| formula | space group | case | method | result |
|---|---|---|---|---|
| cubic AgTa3 | Pm-3m, no. 221 | - | PBE+SOC | DOS within ~0.2 eV of E_F 1.210 states/eV per atom; average v_F 3.475 10⁵ m/s |
| β-lithium aluminide | - | P = 10 GPa | DFT-r2SCAN | DOS within ~0.2 eV of E_F 0.123 states/eV per atom; ⟨ρλ⟩ (orientational average) 38.93 10⁻¹⁶ Ω m² |
| L12 Pt3Sc | Pm-3m | - | SCAN | DOS within ~0.2 eV of E_F 0.599 states/eV per atom; average v_F 4.293 10⁵ m/s |
| L12 LaPd3 | Pm-3m, no. 221 | -3.6% biaxial strain parallel to (001) | AM05 | DOS within ~0.2 eV of E_F 0.264 states/eV per atom; average v_F 6.939 10⁵ m/s; strain energy per atom 28.56 meV per atom; average in-plane normal stress (+ tensile, − compressive) -8.062 GPa |
| TaMoN | P3m1 | - | WC | DOS within ~0.2 eV of E_F 0.606 states/eV per atom; average v_F 5.623 10⁵ m/s |
| bcc Sn | Im-3m | - | PBE+D3(BJ) | DOS within ~0.2 eV of E_F 0.574 states/eV per atom; average v_F 14.91 10⁵ m/s; direction-averaged ω_p 11.62 eV; ⟨ρλ⟩ (orientational average) 5.689 10⁻¹⁶ Ω m²; E − E_β-Sn 26.03 meV per atom |
| tetragonal PbSe3Ti | P4mm, no. 99 | - | DFT-PBE | DOS within ~0.2 eV of E_F 0.115 states/eV per atom |
| cubic AuIr | Pm-3m, no. 221 | - | BLYP | DOS within ~0.2 eV of E_F 1.885 states/eV per atom; average v_F 3.218 10⁵ m/s |